Computed values

Calculations on Hf7VPd8InSn7 (F-43m) with r2SCAN yield a V/N of 21 Å^3/atom.